{"formula": "ordered W0.5Mo0.5O3", "sg": "P4cc", "xc": "PBEsol", "energy of formation [eV/atom]": -2.1}
{"formula": "Co3NiAl4", "sg": "Im-3m", "xc": "PET-OMat-S (machine-learned potential)", "energy of formation [eV/atom]": -0.6}
{"formula": "ordered Cu3Ga0.5Al0.5F6", "sg": "R-3m", "xc": "PET-MAD-S 1.6 (machine-learned potential)", "energy of formation [eV/atom]": -1.9}
{"formula": "ilmenite SnCdO3", "xc": "PBEsol", "energy of formation [eV/atom]": -1.5}